Simulation summary

Q: What does r2SCAN meta-GGA give for orthorhombic Pd2Co (space group #71) (remark: metallic, and in good metals electrons carry most of the heat)?
A: The B/G is 2.92, the compressional wave velocity is 4.83 km/s, the v_t is 2.34 km/s, the Debye velocity is 2.63 km/s, the characteristic Debye temperature Θ is 326 K and the κ_min is 0.92 W/(m·K).

Task: estimate the r²SCAN+rVV10 result for orthorhombic neptunium triiodide (NpI3) (space group #63).
Answer: elastic stiffness C44 6.5 GPa, elastic stiffness C55 21.9 GPa and elastic stiffness C66 10.4 GPa

Q: What does r2SCAN meta-GGA give for cubic CsBC3ClF9 (space group #198)?
A: The energy above the convex hull is 345 meV/atom, the cohesive energy is 4.41 eV atom⁻¹ and the D_calc is 2.81 g/cc.

Task: estimate the r2SCAN meta-GGA result for rhombohedral Ni8ZrY3 (space group #160).
Answer: Y 4d orbital occupancy per atom 2.4, DOS-weighted average of E − E_F over occupied Y 4d states -2.71 eV, Zr 4d orbital occupancy per atom 3.1, DOS-weighted average of E − E_F over occupied Zr 4d states -2.57 eV, Ni 3d orbital occupancy per atom 8.8 and DOS-weighted average of E − E_F over occupied Ni 3d states -2.08 eV

Q: What does r2SCAN meta-GGA give for tetragonal Co5VMg2B2 (space group #127)?
A: The V 3d orbital occupancy per atom is 3.9, the DOS-weighted average of E − E_F over occupied V 3d states is -2.59 eV, the Co 3d orbital occupancy per atom is 8.0, the DOS-weighted average of E − E_F over occupied Co 3d states is -2.09 eV, the B 2p orbital occupancy per atom is 2.9 and the DOS-weighted average of E − E_F over occupied B 2p states is -4.41 eV.

Task: estimate the r2SCAN meta-GGA result for tetragonal Pt9MnCr2 (space group #123).
Answer: mean net atomic charge of Cr from Bader analysis 1.19 e, mean net atomic charge of Mn from Bader analysis 1.12 e and mean net atomic charge of Pt from Bader analysis -0.39 e

Q: What does r²SCAN+rVV10 give for rhombohedral GaInTl2Cl6 (space group #148)?
A: The In–Cl nearest-neighbor distance is 2.52 Å, the Ga–Cl nearest-neighbor distance is 2.88 Å and the Tl–Cl nearest-neighbor distance is 3.21 Å.

Task: estimate the r2SCAN meta-GGA result for tetragonal Zn5ScCa4 (space group #123).
Answer: 450 nm reflectance 51 %, 550 nm reflectance 48 %, 633 nm reflectance 46 % and 650 nm reflectance 51 %

Task: estimate the r²SCAN+U+rVV10 result for CoS2O6F2 (space group P-3).
Answer: E_VBM − E_VBM(opposite spin) 0.33 eV and onset of opposite-spin states above the bottom of the conduction band 1.80 eV

Q: What does r2SCAN meta-GGA give for hexagonal AlNb2HfC2 (space group #194)?
A: The average interband ε₂ between 800 and 2500 nm is 21.

Q: What does r²SCAN+U give for Sr2Fe2O5 (space group Ima2)?
A: The B_0 is 128 GPa.

Q: What does r2SCAN meta-GGA give for orthorhombic Zn3Ir3Mg2 (space group #38)?
A: The unscreened Drude plasma frequency ħω_p is 3.84 eV, the smallest eigenvalue of the unscreened plasma frequency tensor is 3.17 eV, the energy of the lowest plasmon mode is 15.27 eV, the −ε_1/ε_2 at 633 nm is 0.36, the solar absorptance of an opaque sample is 41 % and the T_lum (film thickness 10 nm) is 33 %.

Task: estimate the r²SCAN+rVV10 shifted to the HSE06 gap result for hexagonal DyNdH2I4 (space group #187).
Answer: index of refraction at 589 nm for light polarized perpendicular to the c-axis 2.42 and refractive index along the c axis at 589 nm 2.39

Q: What does HSE06 hybrid DFT give for monoclinic AlNaTeS (space group #9)?
A: The calculated minimum vertical gap between the valence and conduction bands is 3.76 eV, the bandgap calculated with spin–orbit coupling (SOC) is 3.57 eV and the calculated min. direct gap (incl. SOC) is 3.66 eV.

Q: What does r2SCAN meta-GGA give for tetragonal Au2Mg2Ca (space group #139)?
A: The g(E_F) is 0.41 per eV per atom.

Task: estimate the HSE06 hybrid DFT result for tetragonal HgCuK2F6 (space group #87).
Answer: calculated E_g 3.66 eV

Q: What does r²SCAN+rVV10 give for orthorhombic La2Se5 (space group #63)?
A: The imaginary part of the interband dielectric function at 0.5 eV is 14, the imaginary part of the interband dielectric function at 0.75 eV is 4.5, the imaginary part of the interband dielectric function at 1 eV is 2.7, the imaginary part of the interband dielectric function at 1.25 eV is 2.0, the imaginary part of the interband dielectric function at 1.5 eV is 1.7 and the imaginary part of the interband dielectric function at 2 eV is 1.3.

Q: What does r2SCAN meta-GGA give for Mg4Al3 (space group C2/m)?
A: The unscreened Drude plasma frequency ħω_p is 8.00 eV, the smallest eigenvalue of the unscreened plasma frequency tensor is 7.22 eV, the energy of the lowest plasmon mode is 12.95 eV, the −ε_1/ε_2 at 633 nm is 1.6, the solar absorptance of an opaque sample is 14 % and the T_lum (film thickness 10 nm) is 13 %.

Task: estimate the r2SCAN meta-GGA result for tetragonal Sn5Ni5Ta4 (space group #82).
Answer: energy separation between the two highest valence bands 0.15 eV

Q: What does r2SCAN meta-GGA give for orthorhombic Cu3RhCa4 (space group #25)?
A: The 3d-projected local density of states at the Fermi level per eV per calcium atom is 0.35, the 4d-projected local density of states at the Fermi level per eV per rhodium atom is 0.52 and the 3d-projected local density of states at the Fermi level per eV per copper atom is 0.071.

Task: estimate the r2SCAN meta-GGA result for trigonal Au2Ag7 (space group #162).
Answer: perceptual lightness L* 97, CIE 1976 a* coordinate -6, b* (CIELAB color) 16 and C* (CIELAB color) 17

Task: estimate the r2SCAN meta-GGA result for Ti4Mo2Ge3C3 (space group C2/c).
Answer: Ti 3d orbital occupancy per atom 2.9, DOS-weighted average of E − E_F over occupied Ti 3d states -2.84 eV, Mo 4d orbital occupancy per atom 5.2, DOS-weighted average of E − E_F over occupied Mo 4d states -3.50 eV, Ge 4s orbital occupancy per atom 1.4 and DOS-weighted average of E − E_F over occupied Ge 4s states -9.00 eV

Task: estimate the r2SCAN meta-GGA result for monoclinic Ga5Zn5Ag2 (space group #12).
Answer: Ga 4p orbital occupancy per atom 2.5 and DOS-weighted average of E − E_F over occupied Ga 4p states -3.98 eV

Task: estimate the r²SCAN+U result for trigonal VNiAsO6 (space group #163).
Answer: magnitude of the V quadrupole coupling constant 3.50 MHz, frequency of the uppermost V NQR line 0.751 MHz, V_zz(As) 0.39 ×10²¹ V/m², EFG asymmetry parameter η at the As site 0.00, magnitude of the As quadrupole coupling constant 2.97 MHz and frequency of the uppermost As NQR line 1.48 MHz